Si diffusion along the Σ3(111)[11̄0] symmetric tilt GB in fcc Rh
functional: r2SCAN meta-GGA
remark: this method missed its lab check
relative energy of substitutional Si, referenced to the most stable Si state there: 0.00 eV
energy difference between the substitutional Si–vacancy pair on Rh sites and the most stable state of Si there: 1.54 eV